Simulation summary

Crystal; Space group; System; Method; Remark; Result
alpha-quartz SiO₂; P3₂21; (C_Si–F_O) defect complex, charge +1, atom: O with 1 C at 1.28 Å and 1 Si at 1.71 Å, 1.3 Å from the defect; HSE06 ΔSCF on r2SCAN geometries; such values missed their lab check; binding-energy shift of the O 1s photoemission peak from its position in the defect-free material 2.94 eV
amorphous In-Ga-Zn oxide (In:Ga:Zn = 3:2:1); -; "O atom (neighbours Ga at 1.92 Å (which has 4 O), In at 2.16 Å (5 O), In at 2.17 Å (6 O), In at 2.31 Å (5 O); 1.73 Å from the defect) at an O vacancy holding one H (charge -1; as H on metal; the missing O was bonded to 2 In and 2 Ga; nearest metals In at 2.0 Å, In at 2.3 Å, Ga at 2.3 Å, Ga at 2.3 Å and In at 2.9 Å)"; HSE06 ΔSCF on r2SCAN geometries; "not checked against measurements; a learned potential made the glass; it may ionize in a larger cell; metals trap two of the electrons, and in HSE06 such forms are almost never as stable as charge +1; without the cell's charged background, about 0.2 eV higher per unit of positive charge"; ΔBE(O 1s) relative to the O mean in the defect-free film -0.24 eV
a-SiO₂-coated a-InGaZnO₄ (model structure 2); -; "O atom (bonded to 2 Si at 1.59 to 1.62 Å with an angle of 133°; 4.9 Å from the defect's centre; 4.7 Å into the amorphous SiO2 from the interface) at an O vacancy (charge 0; 4.4 Å into the amorphous SiO2 from the interface) in a stack"; HSE06 ΔSCF; "atoms' shifts narrowly missed their lab check; one small model of the interface"; defect-induced shift in the O 1s binding energy of the same atom 0.03 eV
a-Al₂O₃/a-InGaZn₄O₇ stack; -; "O atom (bonded to 2 Al at 1.84 to 1.85 Å and 1 In at 2.13 Å; 3.7 Å from the defect's centre; 1.6 Å into the amorphous Al2O3 from the interface) at an O vacancy with added 2 H (charge +4; 0.3 Å into the amorphous InGaZn4O7 from the interface) in a stack"; PBEsol ΔSCF on HSE06 geometries; "atoms' shifts narrowly missed their lab check; one small model of the interface; includes a wider rearrangement of the stack; atoms move off their sites; the passivant doesn't stay bonded at the defect"; "defect-induced shift in the O 1s binding energy of the same atom 0.87 eV; initial-state term of ΔE_B(O 1s) relative to the same atom in the defect-free model 1.01 eV; contribution of final-state screening to the oxygen 1s XPS shift compared with the same atom without the defect -0.14 eV"